With DFT (r2SCAN), we obtain for CaAgIn6 [Cmmm] an ε_2 at 3 eV excluding the intraband (Drude) term of 5.4 and an ε_2 at 5 eV excluding the intraband (Drude) term of 2.7.

Calculations on hexagonal ordered Y5Ge1.5Si1.5 [P-62m, #189] with DFT (r2SCAN) yield an ε_2 at 3 eV excluding the intraband (Drude) term of 12 and an ε_2 at 5 eV excluding the intraband (Drude) term of 9.0.

With DFT (r2SCAN), we obtain for hexagonal Hf3Ni2PdAl3 [P-62m, #189] an ε_2 at 3 eV excluding the intraband (Drude) term of 15 and an ε_2 at 5 eV excluding the intraband (Drude) term of 10.

Calculations on monoclinic LaIrC2 [Cc, #9] with DFT (r2SCAN) yield an ε_2 at 3 eV excluding the intraband (Drude) term of 16 and an ε_2 at 5 eV excluding the intraband (Drude) term of 7.5.

With DFT (r2SCAN), we obtain for PdAg [Pmmn] an ε_2 at 3 eV excluding the intraband (Drude) term of 10 and an ε_2 at 5 eV excluding the intraband (Drude) term of 4.6.

With DFT (r2SCAN), we obtain for Ca2Au4Zn3Al [P-4m2] an ε_2 at 3 eV excluding the intraband (Drude) term of 5.6 and an ε_2 at 5 eV excluding the intraband (Drude) term of 5.6.

With DFT (r2SCAN), we obtain for monoclinic YCuZn11 [C2/m, #12] an ε_2 at 3 eV excluding the intraband (Drude) term of 19 and an ε_2 at 5 eV excluding the intraband (Drude) term of 5.3.

Calculations on monoclinic Y6C2NS3 [C2/m, #12] with DFT (r2SCAN) yield an ε_2 at 0.5 eV excluding the intraband (Drude) term of 1.0, an ε_2 at 0.75 eV excluding the intraband (Drude) term of 0.27, an ε_2 at 1 eV excluding the intraband (Drude) term of 0.13, an ε_2 at 1.25 eV excluding the intraband (Drude) term of 0.14, an ε_2 at 1.5 eV excluding the intraband (Drude) term of 0.71 and an ε_2 at 2 eV excluding the intraband (Drude) term of 5.0.

Calculations on tetragonal Sc4CoAu3 [P4/mmm, #123] with DFT (r2SCAN) yield an ε_2 at 3 eV excluding the intraband (Drude) term of 8.8 and an ε_2 at 5 eV excluding the intraband (Drude) term of 7.1.

Calculations on V4GeC2Sb [P-6m2] with DFT (r2SCAN) yield an ε_2 at 0.5 eV excluding the intraband (Drude) term of 68, an ε_2 at 0.75 eV excluding the intraband (Drude) term of 56, an ε_2 at 1 eV excluding the intraband (Drude) term of 56, an ε_2 at 1.25 eV excluding the intraband (Drude) term of 41, an ε_2 at 1.5 eV excluding the intraband (Drude) term of 26 and an ε_2 at 2 eV excluding the intraband (Drude) term of 17.

With DFT (r2SCAN), we obtain for PuZrB4 [P6/mmm] an ε_2 at 3 eV excluding the intraband (Drude) term of 14 and an ε_2 at 5 eV excluding the intraband (Drude) term of 10.

With DFT (r2SCAN), we obtain for tetragonal RhIr3Ga4 [P4/mmm, #123] an ε_2 at 0.5 eV excluding the intraband (Drude) term of 22, an ε_2 at 0.75 eV excluding the intraband (Drude) term of 24, an ε_2 at 1 eV excluding the intraband (Drude) term of 27, an ε_2 at 1.25 eV excluding the intraband (Drude) term of 21, an ε_2 at 1.5 eV excluding the intraband (Drude) term of 19 and an ε_2 at 2 eV excluding the intraband (Drude) term of 16.

With DFT (r2SCAN), we obtain for orthorhombic ordered Mg0.5Zn1.5Ag [Fmmm, #69] an ε_2 at 0.5 eV excluding the intraband (Drude) term of 56, an ε_2 at 0.75 eV excluding the intraband (Drude) term of 33, an ε_2 at 1 eV excluding the intraband (Drude) term of 31, an ε_2 at 1.25 eV excluding the intraband (Drude) term of 32, an ε_2 at 1.5 eV excluding the intraband (Drude) term of 34 and an ε_2 at 2 eV excluding the intraband (Drude) term of 26.

With r2SCAN+rVV10, we obtain for Y2PtSb [Amm2] an ε_2 at 3 eV excluding the intraband (Drude) term of 14 and an ε_2 at 5 eV excluding the intraband (Drude) term of 9.2.

With DFT (r2SCAN), we obtain for monoclinic Sc6GeP2S3 [C2/m, #12] an ε_2 at 3 eV excluding the intraband (Drude) term of 8.0 and an ε_2 at 5 eV excluding the intraband (Drude) term of 7.1.

With DFT (r2SCAN), we obtain for YPt7 [Fm-3m] an ε_2 at 0.5 eV excluding the intraband (Drude) term of 181, an ε_2 at 0.75 eV excluding the intraband (Drude) term of 78, an ε_2 at 1 eV excluding the intraband (Drude) term of 39, an ε_2 at 1.25 eV excluding the intraband (Drude) term of 27, an ε_2 at 1.5 eV excluding the intraband (Drude) term of 21 and an ε_2 at 2 eV excluding the intraband (Drude) term of 13.

With DFT (r2SCAN), we obtain for Ba2NiCu3Si2 [P3m1] an ε_2 at 3 eV excluding the intraband (Drude) term of 6.8 and an ε_2 at 5 eV excluding the intraband (Drude) term of 5.0.

Calculations on rhombohedral YMg2Pd4Sn [R-3m, #166] with DFT (r2SCAN) yield an ε_2 at 0.5 eV excluding the intraband (Drude) term of 79, an ε_2 at 0.75 eV excluding the intraband (Drude) term of 41, an ε_2 at 1 eV excluding the intraband (Drude) term of 31, an ε_2 at 1.25 eV excluding the intraband (Drude) term of 22, an ε_2 at 1.5 eV excluding the intraband (Drude) term of 24 and an ε_2 at 2 eV excluding the intraband (Drude) term of 12.

Calculations on CaPd2As2 [I4/mmm] with DFT (r2SCAN) yield an ε_2 at 3 eV excluding the intraband (Drude) term of 10 and an ε_2 at 5 eV excluding the intraband (Drude) term of 6.2.

With DFT (r2SCAN), we obtain for LaNb2Ga4 [I4/mmm] an ε_2 at 3 eV excluding the intraband (Drude) term of 19 and an ε_2 at 5 eV excluding the intraband (Drude) term of 9.2.

With DFT (r2SCAN), we obtain for orthorhombic Tm3Cu4Si4 [Immm, #71] an ε_2 at 3 eV excluding the intraband (Drude) term of 16 and an ε_2 at 5 eV excluding the intraband (Drude) term of 9.7.

With DFT (r2SCAN), we obtain for Mg2Ag5In [Pbam] an ε_2 at 3 eV excluding the intraband (Drude) term of 5.5 and an ε_2 at 5 eV excluding the intraband (Drude) term of 2.7.

Calculations on orthorhombic YNiAl2 [Cmmm, #65] with DFT (r2SCAN) yield an ε_2 at 3 eV excluding the intraband (Drude) term of 8.7 and an ε_2 at 5 eV excluding the intraband (Drude) term of 8.4.

With DFT (r2SCAN), we obtain for orthorhombic Zr4SiN2 [Cmcm, #63] an ε_2 at 3 eV excluding the intraband (Drude) term of 12 and an ε_2 at 5 eV excluding the intraband (Drude) term of 7.6.

Calculations on orthorhombic CaPtGa3 [Cmcm, #63] with DFT (r2SCAN) yield an ε_2 at 3 eV excluding the intraband (Drude) term of 13 and an ε_2 at 5 eV excluding the intraband (Drude) term of 6.7.

With DFT (r2SCAN), we obtain for NbFe6Ge6 [P6/mmm] an ε_2 at 0.5 eV excluding the intraband (Drude) term of 29, an ε_2 at 0.75 eV excluding the intraband (Drude) term of 44, an ε_2 at 1 eV excluding the intraband (Drude) term of 39, an ε_2 at 1.25 eV excluding the intraband (Drude) term of 32, an ε_2 at 1.5 eV excluding the intraband (Drude) term of 23 and an ε_2 at 2 eV excluding the intraband (Drude) term of 28.

Calculations on tetragonal Co3PdAl4 [P4/mmm, #123] with DFT (r2SCAN) yield an ε_2 at 3 eV excluding the intraband (Drude) term of 9.1 and an ε_2 at 5 eV excluding the intraband (Drude) term of 8.1.

With DFT (r2SCAN), we obtain for cubic Pt2ZrGa [Fm-3m, #225] an ε_2 at 3 eV excluding the intraband (Drude) term of 8.4 and an ε_2 at 5 eV excluding the intraband (Drude) term of 15.

With DFT (r2SCAN), we obtain for tetragonal RhPd2Cu [P4/mmm, #123] an ε_2 at 3 eV excluding the intraband (Drude) term of 12 and an ε_2 at 5 eV excluding the intraband (Drude) term of 5.0.

With DFT (r2SCAN), we obtain for CaAu4Cd2 [I4/mmm] an ε_2 at 3 eV excluding the intraband (Drude) term of 6.1 and an ε_2 at 5 eV excluding the intraband (Drude) term of 4.4.

With DFT (r2SCAN), we obtain for Mg2ZrGa [P4/mmm] an ε_2 at 3 eV excluding the intraband (Drude) term of 13 and an ε_2 at 5 eV excluding the intraband (Drude) term of 9.6.

With DFT (r2SCAN), we obtain for orthorhombic NbRh4Ga3 [Pmma, #51] an ε_2 at 3 eV excluding the intraband (Drude) term of 19 and an ε_2 at 5 eV excluding the intraband (Drude) term of 10.